Calculated properties

1. tetragonal WGeSi in I4mm: rSCAN electronic DOS in a window of about ±0.2 eV centered on the Fermi energy 0.112 states/eV per atom
2. rhombohedral SnCaO<sub>3</sub> in R-3: PBEsol+U (remark: doubtful) m<sub>h</sub>* (harmonic average over directions) 2.190 m_0
3. monoclinic ZnHg<sub>2</sub>Be in P2<sub>1</sub>: DFT-PBEsol mean atomic volume 17.7 Å^3/atom
4. triclinic ordered BiSbSe<sub>0.5</sub>Te<sub>2.5</sub> in P1: SevenNet-l3i5+D3(BJ) (machine-learned potential) mean atomic volume 31.6 Å^3/atom
5. ordered Sn<sub>0.5</sub>Ge<sub>0.5</sub>Sb<sub>2</sub>Se<sub>4</sub>, 2D sheet: DFT-r2SCAN (remark: doubtful: it includes the strain energy of another functional's geometry) formation energy per atom -0.24 eV atom⁻¹
6. rhombohedral AlNdO<sub>3</sub> in R-3c: r2SCAN+rVV10 net magnetic moment μ 0.60 Bohr magnetons per atom
7. Te5S3 in Pm-3m: optB88-vdW (remark: doubtful: the cell and its end members may not have kept one structure) mixing energy relative to Te and S in the Pm-3m structure 19.78 meV/atom
8. rhombohedral ordered Hf<sub>0.5</sub>Zr<sub>0.5</sub>NI in R3m: HSEsol computed direct band gap 2.843 eV